| Crystal | Space group | System | Method | Remark | Result |
|---|---|---|---|---|---|
| MnAg2TeO6 | R3, no. 146 | - | PBE0-1/3 | - | largest spin moment on one atom 3.052 μB; median energy of the optical transitions 8.659 eV |
| WMo3Zr2O16 | P1, no. 1 | - | DFT (PBEsol) | - | mean electron effective mass 1.84 electron masses |
| Sr2CuAuO4 | C2/m | - | MS-PBEl | - | volume 16 Å³ per atom |
| Cu12Si5 | R32, no. 155 | - | DFT (PBEsol) | - | formation energy 0.0 eV per atom |
| Bi2HfBaO8 | C2/m, no. 12 | - | HSE06 hybrid DFT | - | volume 16 Å³ per atom |
| In2Sc2As3F3 | C2, no. 5 | - | DFT (PBEsol) | doubtful: the gap is so narrow that the bands may be inverted | mean electron effective mass 0.17 electron masses |
| CrNa6S4 | P6_3mc, no. 186 | FM | r2SCAN meta-GGA | - | largest spin moment on one atom 3.564 μB |
| CuNi2 | P-3m1, no. 164 | -1.5% isotropic strain within the (0001) plane | PET-OMat-S (machine-learned potential) | - | volume 11 Å³ per atom |
| Zn4Au4Pt | I4/mmm, no. 139 | - | r2SCAN meta-GGA | - | volume 16 Å³ per atom |
| ZrSnS4 | P-4m2 | - | DFT (PBEsol) | - | formation energy -1.0 eV per atom |
| MgSc2Ge2 | P4/mbm | - | PET-MAD-S 1.6 (machine-learned potential) | - | shear modulus (Hill average) 58.24 GPa; Young's modulus (Hill average) 141.3 GPa; elastic constant C11 150.0 GPa; elastic constant C12 49.03 GPa; elastic constant C13 52.99 GPa; elastic constant C33 128.8 GPa |
| Ag2HfS2Se | C2/m | +2% uniaxial strain along [010] | HSE06 hybrid DFT | - | longest distance from Se to its first shell of neighbours 3.118 Å; mean transverse strain -0.655 % |